PBEsol gives a neutral vacancy on the Zn sublattice in MgZnO₂ (P3m1) (36-atom cell, from the pure elements) an energy of formation of 5.78 eV.

PET-OMat-S (machine-learned potential) gives a neutral vacancy on the Al sublattice (site 2 of 2) in ScBiAl₂O₆ (R3) (40-atom cell, from the pure elements) an energy of formation of 9.27 eV.

PBE predicts that a neutral vacancy on the N sublattice (site 5 of 6) in Ga₂AlN₃ (P3m1) (36-atom cell, from the pure elements) has an energy of formation of 3.58 eV.

r²SCAN+D3(BJ)-ATM gives the neutral Cl self-interstitial in cadmium chloride (CdCl₂) (R3̄m) (48-atom cell, Cd-rich) (remark: doubtful: it includes the strain energy of another functional's geometry) an energy of formation of 3.81 eV.

PBE gives neutral antisite Mo on the Ti sublattice in Ti₂MoAl (Fm3̄m) (32-atom cell, from the pure elements) (remark: doubtful: it includes the strain energy of another functional's geometry) an energy of formation of 0.38 eV.

PET-OMAD-S (machine-learned potential) gives a neutral vacancy on the Sn sublattice in magnesium tin nitride (MgSnN₂) (P6̄m2) (32-atom cell, from the pure elements) an energy of formation of 6.81 eV.

PET-OMat-S (machine-learned potential) predicts that a neutral vacancy on the N sublattice (site 5 of 8) in GeSi₅N₈ (Pm) (28-atom cell, from the pure elements) has an energy of formation of 4.98 eV.

PBEsol predicts that a neutral Si vacancy (site 12 of 13) in Ge3Si13 (Cm) (32-atom cell, Ge-rich) has an energy of formation of 2.95 eV.